First-principles data

Within DFT-HSE06, a neutral Sc vacancy (site 2 of 4) in Sc4Al3N7 (Cm) (42-atom cell) (remark: doubtful: the moment doesn't fit the electron count, so bands are partly filled on this k-mesh) is found to have a theoretical largest gap near E$_{F}$ of 1.076 eV, a theoretical energy separation between the highest filled and lowest empty states of 0.000 eV, a net μ$_{spin}$ per cell of 0.750 μB and a max. atomic spin moment m$_{s}$ of 0.620 μB.

A magnesium-on-calcium substitution (MgCa) in orthorhombic perovskite CaTiO$_{3}$ (1-in-8 replacement) was studied in GW (G0W0 from r2SCAN), where its theoretical largest gap near E$_{F}$ equals 4.228 eV and its theoretical energy separation between the highest filled and lowest empty states equals 4.228 eV. In experiments on CaTiO3 (Pnma), the band gap is 3.4 eV (n-type).

A vanadium-on-titanium substitution (site 3 of 3) in ordered MgHf$_{0.5}$Ti$_{1.5}$O$_{5}$ (Cm) (doped with 16.7% vanadium) was studied in N12-SX, where its theoretical largest gap near E$_{F}$ equals 3.432 eV, its theoretical energy separation between the highest filled and lowest empty states equals 3.432 eV, its net μ$_{spin}$ per cell equals 1 μB and its max. atomic spin moment m$_{s}$ equals 0.937 μB.

A chlorine-on-selenium substitution (ClSe) in AgAlSSe (I2$_{1}$2$_{1}$2$_{1}$) (1-in-8 replacement) was studied in DFT-HSE06, where its theoretical largest gap near E$_{F}$ equals 2.217 eV and its theoretical energy separation between the highest filled and lowest empty states equals 0.000 eV.

A neutral H interstitial in Zn5S4Te (I-4) (30-atom cell) was studied in GAM, where its theoretical largest gap near E$_{F}$ equals 1.434 eV and its theoretical energy separation between the highest filled and lowest empty states equals 0.507 eV.

Within DFT-HSE06, a gallium-on-magnesium substitution (GaMg) in MgO (Fm$\bar{3}$m) (doped with 6.25% gallium) is found to have a theoretical largest gap near E$_{F}$ of 4.172 eV and a theoretical energy separation between the highest filled and lowest empty states of 0.473 eV. As measured, undoped MgO (Fm-3m) has a band gap of 7.7 eV (approximate).

A silicon-on-carbon substitution (SiC) in Y$_{2}$CI$_{2}$ (R$\bar{3}$m) (1-in-7 replacement) was studied in HSE06+D3(BJ), where its theoretical largest gap near E$_{F}$ equals 0.922 eV and its theoretical energy separation between the highest filled and lowest empty states equals 0.922 eV.

A neutral oxygen-site vacancy (VO) (next to 2 Ge) in ordered Si$_{0.5}$Ge$_{1.5}$N$_{2}$O (P1) (calculated in a cell of 30 atoms) was studied in B1WC, where its theoretical largest gap near E$_{F}$ equals 4.308 eV and its theoretical energy separation between the highest filled and lowest empty states equals 4.308 eV.

FeB2O4 (C2/c) was studied in DFT-HSE06 (remark: not the ground state), where its theoretical largest gap near E$_{F}$ equals 2.928 eV, its theoretical energy separation between the highest filled and lowest empty states equals 2.928 eV and its max. atomic spin moment m$_{s}$ equals 3.633 μB.

Sn substituting for In in LiInP2O7 (P21) (1 in 4) was studied in B1WC, where its theoretical largest gap near E$_{F}$ equals 2.890 eV, its theoretical energy separation between the highest filled and lowest empty states equals 1.438 eV, its net μ$_{spin}$ per cell equals 1 μB and its max. atomic spin moment m$_{s}$ equals 0.442 μB.

MgAl$_{10}$O$_{16}$ (R3m) was studied in SCAN, where its theoretical largest gap near E$_{F}$ equals 5.484 eV and its theoretical energy separation between the highest filled and lowest empty states equals 5.484 eV.

A neutral S interstitial in Mg3CdZn4S8 (Cm) (32-atom cell) was studied in EV93, where its theoretical largest gap near E$_{F}$ equals 2.354 eV and its theoretical energy separation between the highest filled and lowest empty states equals 2.354 eV.

Within DFT-HSE06, P substituting for Te (site 5 of 6) in a sheet of Bi2SbGaTe6 (1 in 12) (remark: doubtful: the cells may differ in a second way, such as a distortion that only some of them made, so their differences needn't come from the stated change) is found to have a theoretical largest gap near E$_{F}$ of 0.861 eV.

An aluminum-on-cadmium substitution (AlCd) (site 3 of 4) in ordered Cd$_{0.8}$Zn$_{0.2}$Se$_{0.2}$Te$_{0.8}$ (Cm) (doped with 12.5% aluminum) was studied in DFT-HSE06, where its theoretical largest gap near E$_{F}$ equals 1.425 eV and its theoretical energy separation between the highest filled and lowest empty states equals 0.000 eV.

Within DFT-HSE06, a neutral P vacancy (4-fold site) in SrMg5P4 (P-3m1) (40-atom cell) (remark: doubtful: the k-mesh, or the interpolation on it, may be too coarse) is found to have a theoretical largest gap near E$_{F}$ of 0.907 eV, a theoretical energy separation between the highest filled and lowest empty states of 0.000 eV, a net μ$_{spin}$ per cell of 1 μB and a max. atomic spin moment m$_{s}$ of 0.027 μB.

Within HISS, ordered Ga$_{0.75}$Al$_{0.25}$Te$_{0.25}$Se$_{0.75}$ (P3m1) is found to have a theoretical largest gap near E$_{F}$ of 1.730 eV and a theoretical energy separation between the highest filled and lowest empty states of 1.730 eV.